First-principles data

[DFT-PBEsol] CuGaW2O8 (P2), (001)-plane biaxial strain: -3%: maximum distance from W to its first-shell neighbors = 2.025 Å, strain perpendicular to the (001) plane = 2.636 %
[DFT-PBEsol] Y2Sc3In2N7 (R3m), +0.5% biaxial strain in the (0001) plane: lattice parameter a = 3.314 Å, length of lattice vector c = 55.41 Å, crystal density = 6.053 g/cm3, mean NN distance = 2.300 Å, shortest In nearest-neighbour distance = 2.330 Å, maximum distance from In to its first-shell neighbors = 2.347 Å
[r2SCAN+rVV10] CoWP (Pnma), +1.5% shear strain between [100] and [010]: theoretical Eg = 0.00 eV
[PBE+D3(BJ)] ordered Ta0.25Nb0.75O2 (P2/m): average of the 3 shortest interatomic distances from the O site = 2.076 Å
[PBE+D3(BJ)] NbPBr (P-6m2), -1% biaxial strain in the (0001) plane: lattice parameter a = 3.327 Å, length of lattice vector c = 24.30 Å, crystal density = 5.813 g/cm3, mean NN distance = 2.547 Å, shortest Nb nearest-neighbour distance = 2.438 Å, maximum distance from Nb to its first-shell neighbors = 2.681 Å
[PET-OMat-S (machine-learned potential)] LiCu6Cd (P4/mmm): elastic stiffness constant C44 = 54.97 GPa
[WC] W: DOS(EF) = 0.435 states/eV per atom
[PBE0] ordered Hf0.25Ti0.75O2 (Immm): theoretical Eg = 4.15 eV
[SevenNet-0 (machine-learned potential)] TaNbCo6 (P-6m2), +2.4% uniaxial strain along [1-100]: strain energy Es = 2.623 meV atom⁻¹, stress along the uniaxial loading direction (positive for tension) = 2.888 GPa
[DFT-PBE] ordered BiSbSe0.5S1.5Te, nanosheet: theoretical smallest valence-to-conduction band gap at the same k-point = 1.202 eV
[MACE-MPA-0+D3(BJ) (machine-learned potential)] Ga2Al3N2As3 (Cm) (remark: doubtful: it relaxed to a cell whose proportions differ from the given one's by over 8%): volume = 16.8 Å³ per atom
[DFT-PBEsol] Li3Ag3Sn2 (Pmm2), (001)-plane biaxial strain: -2%: maximum distance from Li to its first-shell neighbors = 2.990 Å, strain perpendicular to the (001) plane = 1.992 %